| Compound | Symmetry | System | Functional | Remark | Result |
|---|---|---|---|---|---|
| α-cristobalite SiO2(101) with 4.9 single silanols per nm² | - | reaction O-Zr(C5H5)(NMe2)2* + NH3 → O-Zr(NH2)(NMe2)2* + CpH (co-reactant's ligand exchange; following O-H* + ZrCp(NMe2)3 → O-Zr(C5H5)(NMe2)2* + HNMe2; the grafted Zr is bonded to one O of the surface), 1.63 nm² cell | r2SCAN+rVV10 | - | length of the newly formed Zr–N bond in the product 2.09 Å |
| cubic Sc2O3 | Ia-3 | H_i-Al_Sc complex, ground-state structure at each charge state q | HSE06 | not checked against measurements | defect relaxation volume in charge state +1 at EF = E_VBM -5.7 Å^3; ΔV_rel (q = +1, EF = EC) -4.4 Å^3; lower bound over defect orientations of the formation energy change per unit tensile biaxial strain in the (001) plane, charge +1, Fermi level at VBM 48 meV/%; maximum dE_f/dε over defect orientations for biaxial tensile strain in the (001) plane, q = +1, EF at the VBM 109 meV/%; minimum ∂E_form/∂ε over orientations, uniaxial tension along [110] with lateral relaxation, charge state +1, Fermi level at Ev 3 meV/%; max. dE_f/dε over orientations (uniaxial stress ∥ [110], tensile ε > 0, q = +1, EF = E_VBM) 45 meV/% |
| fully OH-passivated Si(111) (one group on each first-layer atom) | - | band of the symmetric Si-C stretch of CH3 bonded to Si (mixed with the symmetric Si-O stretch of O bonded to two Si; one mode per cell) at the reacting site after the step O-H* + SiMe3(NMe2) → O-SiMe3* + HNMe2, computational cell 1.2 nm² in area | rev-vdW-DF2 | an idealized termination; the product may have lower forms | average bond length for the stretching mode 1.874 Å |
| alpha-quartz GeO2 | P3121 | Al on Ge's site next to P on Ge's site, charge 0, C1 symmetry | PBEsol at r2SCAN's lattice | - | average P–O bond length over 4 bonds to the defect P 1.551 Å; average Al–O bond length over 3 bonds to the defect Al 1.742 Å |
| HfZrO4 | P-1 | Se_O center, ordered alloy, host site 2i (neighbors: 1 × Hf, 2 × Zr, 1 × O, ⟨d⟩ = 2.20 Å), μi = μi(pure element) | rev-vdW-DF2 with HSE06 band edges | not checked against measurements | defect formation energy at mid-gap 6.38 eV; favoured charge state with the Fermi energy at the middle of the band gap 0.00 e |
| amorphous Ga2O3 (a-Ga2O3) | - | O atom (neighbours Ga at 1.90 Å (which has 3 O), Ga at 1.99 Å (6 O), Ga at 2.01 Å (4 O), Ga at 2.24 Å (5 O); 2.77 Å from the defect) at an O vacancy holding one H (charge 0; as H on metal; the missing O was bonded to 3 Ga; nearest metals Ga at 2.0 Å, Ga at 2.1 Å, Ga at 2.1 Å, Ga at 3.0 Å and Ga at 3.2 Å) | r2SCAN | not checked against measurements; a learned potential made the glass; this form is never the stable one in HSE06 | ¹⁷O isotropic hyperfine coupling constant -59.2 MHz; principal value of A(¹⁷O) with the smallest magnitude -47.0 MHz; principal value of A(¹⁷O) with the second-largest magnitude -47.3 MHz; largest-magnitude principal component of the oxygen-17 hyperfine interaction -83.4 MHz |
| Ni(CO)3 adsorbed on the Si-terminated NiSi2(111) surface precovered with 15.6 Si atoms/nm² | - | slab area 1.15 × 10⁻¹⁴ cm² per cell | optB88-vdW//rev-vdW-DF2 | the same calculation in rev-vdW-DF2 missed its lab check on clean surfaces | formation energy (reference phases: Ni(s), CH4(g), H2O(g), H2(g)) 4.92 eV |
| Si cluster model Si(SiH3)(OH)2-H undergoing Si-H oxidation by H2SO5 in water | - | multi-step oxidation pathway, 3 extra explicit waters, 1 mol L⁻¹ pre-associated etchant | ωB97M-V/C-PCM//B3LYP-D4 | this method missed its lab check | ΔG‡(25 °C, largest rise from reactants or any earlier minimum) 97.6 kJ mol⁻¹; log10 of the pseudo-first-order Eyring rate constant per bond in s⁻¹ at 25 °C and 1 mol/L preassociated etchant -4.3 |
| OH-terminated bixbyite In2O3(111) with a bridging OH density of 3.4 nm⁻² | - | reacted Hf(NEtMe)4 (turned into C12H33HfN4 (with H from the slab, on O)), coverage 0.56 × 10¹⁴ cm⁻² | r2SCAN on r2SCAN+rVV10 geometries | other products may be lower | vacuum level with the adsorbate relative to that of the adsorbate-free surface -0.31 eV |
| bond-breaking step that turns adsorbed CH2CCHC into adsorbed CHCCHC plus hydrogen adatom on Al/Ru-terminated RuAl(110) | - | - | optB88-vdW//rev-vdW-DF2 | not checked against measurements | reaction energy for separately adsorbed reactants and products -0.25 eV |
| wurtzite AlN | P6_3mc | N_i-Ga_Al complex, charge +2, spin 1/2, about C1 symmetry, nucleus: N with 4 Al at 1.85 to 1.91 Å, 2.85 Å from the atom with the most spin | HSE06 | - | p-orbital spin population in the atom's PAW sphere 0.017 electrons |
| a-Ta2O5 (4.7 OH/nm²) | - | surface O atom (bonded to 2 Ta, and to Al of the adsorbate; 1.9 Å below the adsorbate-free surface's top heavy atom) beside the adsorbed product of the step O-H* + AlCl3 → O-AlCl2* + HCl, coverage 0.79 × 10¹⁴ cm⁻² | r2SCAN ΔSCF on r2SCAN+rVV10 geometries | its lab check passed, but had no case like this; one small patch, and a learned potential made the glass; the surface is metastable, as it has a lower form; the product may have lower forms | BE(O 1s) relative to E_vac of the surface prior to adsorption (single-line experimental calibration) 535.23 eV; O 1s BE shift from the substrate signal 0.00 eV; ΔBE_initial(O 1s) vs. substrate peak -0.40 eV; ΔBE_final(O 1s) vs. substrate peak 0.40 eV |
| (0001)-oriented wurtzite-type AlN between Ru(0001) electrodes at zero bias | - | 8 cation planes thick, hcp Ru strained to fit the film, abrupt single-domain model, with 1 N added for each outermost cation at its top interface, polarized toward the top interface | RPBE on r2SCAN+rVV10 geometries | the same calculation in HSE06 missed its lab check | electron SBH at the interface on the tail side of the polarization vector 2.69 eV; electron barrier Φe at the interface with positive bound polarization charge 2.79 eV; EF − EV at the interface that the polarisation points away from 1.65 eV; Φp (P pointing toward the interface) 1.55 eV |
| monoclinic HfO2 | P21/c | Si on Hf's site next to Sn on Hf's site, charge +1, spin 1/2, about C1 symmetry, nucleus: Sn with 6 O at 1.99 to 2.11 Å, part of the defect, 4.86 Å from the atom with the most spin | HSE06 | the isotropic part lacks core polarization | A(¹¹⁹Sn) principal value (smallest in magnitude) 2.52 MHz; intermediate-magnitude principal value of the ¹¹⁹Sn hyperfine tensor 3.07 MHz; principal ¹¹⁹Sn hyperfine coupling constant of largest magnitude 3.48 MHz |
| anatase TiO2 | - | N_O-N_O complex, charge +1, spin 1/2, about Cs symmetry, nucleus: N with 1 N at 1.31 Å and 2 Ti at 1.90 to 1.93 Å, part of the defect, 1.31 Å from the atom with the most spin | HSE06 | this charge is never the stable one | smallest-magnitude principal value of the ¹⁴N hyperfine tensor -4.75 MHz; nitrogen-14 hyperfine interaction tensor eigenvalue with the middle absolute value -6.29 MHz; principal ¹⁴N hyperfine coupling constant of largest magnitude 44.9 MHz; core spin-polarisation contribution to the ¹⁴N Fermi contact term -17.1 MHz |
| wurtzite ZnO | P63mc | Li on Zn's site next to S on O's site, charge 0, spin 1/2, about Cs symmetry, nucleus: O with 4 Zn at 1.95 to 1.99 Å, 3.29 Å from the atom with the most spin, mean of 2 alike | PBEsol on HSE06 geometries | this charge is never the stable one | ¹⁷O hyperfine coupling (Axx + Ayy + Azz)/3 -0.87 MHz; anisotropic part b of the ¹⁷O hyperfine interaction (A∥ = a_iso + 2b) -3.50 MHz; eQV_zz/h at the ¹⁷O nucleus -0.93 MHz; Voronoi spin population of the atom 0.020 electrons |
| galena (PbS) | Fm-3m | Sb_Pb center | r2SCAN+rVV10 | - | net atomic charge of Sb from Bader analysis, defect charge state +1 1.27 e |
| the aqueous cleavage of the Sc-N bond of ScF2(H2O)-NHSc(OH)2(H2O) (a cluster model of ScN) by F⁻ | - | 3 further explicit waters, etchant at 1 mol/L, a path on which the metal first binds the new group | LC-ωPBE-D3(BJ)/SMD//B3LYP-D4 | this method missed its lab check; includes the metal's uptake of water; the metal may hold too few waters; forms with a further bridge, which can be much lower, were left out | Gibbs free energy of the reactant complex relative to the separated reactants at 25 °C -55.1 kJ mol⁻¹; free energy of the Sc–F bond-forming transition state TS1 relative to the isolated reactants at 25 °C -16.7 kJ mol⁻¹; ΔG of the intermediate vs. separated reactants (bond intact, new ligand other than H2O on the metal, 25 °C) -77.6 kJ mol⁻¹; G(TS2) − G(separated reactants) for Sc–N bond breaking with H transfer at 25 °C -27.2 kJ mol⁻¹; Gibbs free energy of the product complex relative to the separated reactants at 25 °C -143.4 kJ mol⁻¹ |
| silicon vacancy close to the Si(001)/Si3N4 interface | - | in Si, 3.8 Å from interface 1, site coordinated by 4 Si, EF at the Si VBM, chemical potential referenced to Si | r2SCAN | one site in one model; the defect moves or rebonds away from this site; includes a wider rearrangement of the stack; the carrier is trapped on other atoms nearby; not converged with the cell's size; not checked against measurements | E_f (q = 0) 3.01 eV |
| TiSi2 | Fddd | S_i center, host Si forced off its site and replaced there by S, exposed to 1 bar H2S + 1 bar H2, compound formation suppressed | PBEsol on rescaled r2SCAN geometries | not checked against measurements; the lowest interstitial has a host atom off its site, which may take a high barrier to reach | log10 of the equilibrium concentration of dissolved S in atoms per host atom at 400 °C -20.3; log10 of the equilibrium concentration of dissolved S in atoms per host atom at 800 °C -13.3 |
| near-interfacial O_i defect in an a-HfO2/a-InGaZnO4 stack | - | interface 1, 0.7 Å into a-InGaZnO4, charge +1: bonded to 1 In + 1 O, charge -2: bonded to 1 Ga + 1 In + 1 Zn | HSE06 | one site in one model; the defect moves or rebonds away from this site; its depth differs with its charge | net spin magnetic moment in charge state -2 0.00 Bohr magnetons; O–Ga bond length, the shortest bond of the O atom, in charge state -2 1.830 Å; IAO partial charge on O (charge state -2) -0.98 e |
| bare Mo(110) surface | - | ordered monolayer of the alcohol C8H18O (R-OH → RO* + ½ H2, R = octyl), areal density 3.58 nm⁻², 1-molecule supercell | rev-vdW-DF2 | - | number of tail bonds in the gauche conformation 0 per cell; mean number of adsorbate–substrate bonds 3 per molecule; mean O_ads–Mo_surf bond length 2.20 Å |
| α-Al2O3 | R-3c | interstitial Al, net spin 1 μB at charge 0 and 0 μB at charge -1, in a metastable form at charge -1 | r2SCAN | - | mass-weighted structural difference ΔQ = (Σ mi ΔR_i²)^½ between charge states 0 and -1 2.31 amu^½ Å; maximum displacement of any atom between the q = 0 and q = -1 geometries 0.27 Å |
| single gallium atom on the (100) face of tungsten | - | - | r2SCAN+rVV10 | the slab's magnetism may be an artefact | nearest-neighbor W distance at the lowest-energy site 2.63 Å; adsorption height at the most stable site, measured from the clean surface's topmost atom 1.31 Å; atoms-in-molecules (AIM) charge at the lowest-energy site -0.40 e; adatom local spin magnetic moment, magnitude, by Hirshfeld analysis at the energetically most favourable site 0.00 Bohr magnetons |